Computed values

r²SCAN run on Zr3Cu4Ge2 (P-62m) finished: E_f = -0.53 eV atom⁻¹
r²SCAN run on PdNi15Mn4 (P4/mmm, No. 123) finished: E_f = -0.15 eV atom⁻¹
r²SCAN run on Sc3TeSe (P2_1/m, No. 11) finished: E_f = -1.20 eV atom⁻¹
r²SCAN run on Zr3SiO8 (I-42m) finished: E_f = -3.54 eV atom⁻¹